First-principles data

VTi4CN4 [R3m]
functional: LAK
remark: doubtful: it includes the strain energy of another functional's geometry
E_form: -1.50 eV per atom

beta-SnSe
functional: LDA
E_form: -0.38 eV per atom
experiment: formation enthalpy = -94.5 kJ/mol (β, 298 K)

ordered Sn0.5Si0.5O2 [Cmmm]
functional: revPBE
E_form: -1.71 eV per atom

NiNbSi2 [Pmm2]
functional: GGA-PBEsol
E_form: -0.43 eV per atom

Te2PbO6 [P2_1/c]
functional: GGA-PBE
remark: doubtful: it includes the strain energy of another functional's geometry
E_form: -0.93 eV per atom

WVO4 [Cmmm], spins ferromagnetic
functional: r²SCAN
remark: doubtful: it includes the strain energy of another functional's geometry
E_form: -2.40 eV per atom

Sr3PBi [P-6m2]
functional: PBE+D3(BJ)
E_form: -0.74 eV per atom

ordered Hg1.5Zn1.5Ga [Amm2]
functional: GGA-PBEsol
E_form: 0.10 eV per atom

PbH4 [Cmcm]
functional: GGA-PBEsol
E_form: 0.15 eV per atom

GaMoAs [I4mm]
functional: PET-OMAD-S (machine-learned potential)
E_form: -0.25 eV per atom

rhombohedral In2O3
functional: r2SCAN+rVV10
E_form: -1.92 eV per atom
experiment: formation enthalpy = -925.92 kJ/mol (α, 298 K)

Bi3La5 [P6_3/mcm]
functional: GGA-PBEsol
E_form: -0.86 eV per atom